Simulation summary

At the HSE06 level, BeZnSe2 in P-4m2 (remark: doubtful: it includes the strain energy of another functional's geometry) shows an alloy formation enthalpy from the F-43m parent compounds ZnSe and BeSe of 31.73 meV atom⁻¹.